First-principles data

Task: estimate the r²SCAN result for KNaCmTaO<sub>5</sub> [P4/nmm, No. 129].
Answer: K 3p PDOS per atom integrated over occupied states 6.0, mean energy of the filled potassium 3p states measured from the valence band edge -13.78 eV, Cm 6d electron count per atom (filled states) 1.1, centre of the filled Cm 6d band with respect to the valence band maximum -3.80 eV, Cm 5f electron count per atom (filled states) 7.1 and centre of the filled Cm 5f band with respect to the valence band maximum -1.26 eV

Q: What does r²SCAN give for Sc<sub>5</sub>Ni<sub>2</sub>As [I4/mcm, No. 140]?
A: The Sc 3d PDOS per atom integrated over occupied states is 1.9, the Sc 3d-band center vs. E<sub>F</sub> (occupied states) is -1.71 eV, the Ni 3d PDOS per atom integrated over occupied states is 8.9, the Ni 3d-band center vs. E<sub>F</sub> (occupied states) is -2.22 eV, the As 4s PDOS per atom integrated over occupied states is 1.6 and the As 4s-band center vs. E<sub>F</sub> (occupied states) is -11.52 eV.

Q: What does r²SCAN give for SrIr<sub>2</sub>Zn [R-3m, No. 166]?
A: The Ir 5d PDOS per atom integrated over occupied states is 8.3, the Ir 5d-band center vs. E<sub>F</sub> (occupied states) is -2.80 eV, the Zn 3d PDOS per atom integrated over occupied states is 9.9 and the Zn 3d-band center vs. E<sub>F</sub> (occupied states) is -7.37 eV.

Q: What does r2SCAN+rVV10 give for tellurium [R-3m, No. 166]?
A: The Te 5s PDOS per atom integrated over occupied states is 1.9, the mean energy of the filled tellurium 5s states measured from the valence band edge is -11.26 eV, the Te 5p PDOS per atom integrated over occupied states is 4.0 and the mean energy of the filled tellurium 5p states measured from the valence band edge is -3.01 eV.

Q: What does r2SCAN+rVV10 give for In<sub>2</sub>SeS<sub>2</sub> [P-3m1, No. 164]?
A: The In 5s PDOS per atom integrated over occupied states is 0.9, the mean energy of the filled indium 5s states measured from the valence band edge is -5.70 eV, the In 5p PDOS per atom integrated over occupied states is 1.5, the Se 4p PDOS per atom integrated over occupied states is 4.6, the mean energy of the filled selenium 4p states measured from the valence band edge is -2.08 eV and the S 3p PDOS per atom integrated over occupied states is 4.6.

Q: What does r2SCAN+rVV10 give for RbNaAgBi [P2<sub>1</sub>/m, No. 11]?
A: The Rb 4p PDOS per atom integrated over occupied states is 6.0, the mean energy of the filled rubidium 4p states measured from the valence band edge is -12.12 eV, the Ag 4d PDOS per atom integrated over occupied states is 9.9, the mean energy of the filled silver 4d states measured from the valence band edge is -4.21 eV, the Bi 6s PDOS per atom integrated over occupied states is 1.8 and the mean energy of the filled bismuth 6s states measured from the valence band edge is -10.01 eV.

Q: What does r²SCAN give for Sr2Zr2Sb2OF2 [I4/mmm]?
A: The O 2p PDOS per atom integrated over occupied states is 4.9, the O 2p-band center vs. E<sub>F</sub> (occupied states) is -6.11 eV, the F 2p PDOS per atom integrated over occupied states is 5.8 and the F 2p-band center vs. E<sub>F</sub> (occupied states) is -6.68 eV.

Q: What does r²SCAN give for FeGeSe [P2<sub>1</sub>/c, No. 14]?
A: The Se 4p PDOS per atom integrated over occupied states is 4.3 and the mean energy of the filled selenium 4p states measured from the valence band edge is -4.10 eV.

Task: estimate the r2SCAN+U result for nickel titanium trioxide [P1, No. 1].
Answer: Ni 3d PDOS per atom integrated over occupied states 8.2, mean energy of the filled nickel 3d states measured from the valence band edge -2.80 eV, Ti 3d PDOS per atom integrated over occupied states 1.9, mean energy of the filled titanium 3d states measured from the valence band edge -3.80 eV, O 2p PDOS per atom integrated over occupied states 5.0 and mean energy of the filled oxygen 2p states measured from the valence band edge -3.20 eV

Task: estimate the r²SCAN result for LaPd<sub>4</sub>Zn<sub>6</sub> [P-6m2, No. 187].
Answer: Zn 3d PDOS per atom integrated over occupied states 10 and Zn 3d-band center vs. E<sub>F</sub> (occupied states) -7.30 eV

Task: estimate the r²SCAN result for Sc4Cu3Ag [Pmmm].
Answer: Sc 3d PDOS per atom integrated over occupied states 1.9, Sc 3d-band center vs. E<sub>F</sub> (occupied states) -1.83 eV, Cu 3d PDOS per atom integrated over occupied states 9.7, Cu 3d-band center vs. E<sub>F</sub> (occupied states) -3.29 eV, Ag 4d PDOS per atom integrated over occupied states 9.7 and Ag 4d-band center vs. E<sub>F</sub> (occupied states) -5.63 eV

Task: estimate the r²SCAN result for Sr<sub>2</sub>Ir<sub>4</sub>GaSn<sub>3</sub> [P-4m2, No. 115].
Answer: Ir 5d PDOS per atom integrated over occupied states 8.3, Ir 5d-band center vs. E<sub>F</sub> (occupied states) -2.50 eV, Ga 4s PDOS per atom integrated over occupied states 1.3, Ga 4s-band center vs. E<sub>F</sub> (occupied states) -6.56 eV, Ga 4p PDOS per atom integrated over occupied states 2.1 and Ga 4p-band center vs. E<sub>F</sub> (occupied states) -3.47 eV

Q: What does r2SCAN+rVV10 give for CsZn2ScBr8 [R-3, no. 148]?
A: The Cs 5p PDOS per atom integrated over occupied states is 6.0, the mean energy of the filled cesium 5p states measured from the valence band edge is -6.72 eV, the Zn 3d PDOS per atom integrated over occupied states is 10, the mean energy of the filled zinc 3d states measured from the valence band edge is -5.88 eV, the Sc 3d PDOS per atom integrated over occupied states is 1.5 and the Br 4p PDOS per atom integrated over occupied states is 5.5.

Q: What does r²SCAN give for olivine-type Mn<sub>2</sub>SiS<sub>4</sub> [Pnma, No. 62]?
A: The Mn 3d PDOS per atom integrated over occupied states is 5.3, the mean energy of the filled manganese 3d states measured from the valence band edge is -3.02 eV, the Si 3p PDOS per atom integrated over occupied states is 2.2, the S 3p PDOS per atom integrated over occupied states is 4.9 and the mean energy of the filled sulfur 3p states measured from the valence band edge is -3.62 eV.

Q: What does r²SCAN give for LaNiPdSnSb [P4/nmm]?
A: The La 5d PDOS per atom integrated over occupied states is 2.2, the La 5d-band center vs. E<sub>F</sub> (occupied states) is -2.36 eV, the La 4f PDOS per atom integrated over occupied states is 0.2, the La 4f-band center vs. E<sub>F</sub> (occupied states) is -1.71 eV, the Ni 3d PDOS per atom integrated over occupied states is 9.0 and the Ni 3d-band center vs. E<sub>F</sub> (occupied states) is -1.69 eV.

Q: What does r²SCAN give for Ni<sub>12</sub>Ga<sub>3</sub>Sn [P4/mmm, No. 123]?
A: The Ni 3d PDOS per atom integrated over occupied states is 8.9, the Ni 3d-band center vs. E<sub>F</sub> (occupied states) is -1.94 eV, the Ga 4s PDOS per atom integrated over occupied states is 1.3, the Ga 4s-band center vs. E<sub>F</sub> (occupied states) is -7.39 eV, the Ga 4p PDOS per atom integrated over occupied states is 2.5 and the Ga 4p-band center vs. E<sub>F</sub> (occupied states) is -4.32 eV.